Calculated properties

NiCuTe (space group #129) by HSE06 => calculated electronic band gap 0.00 eV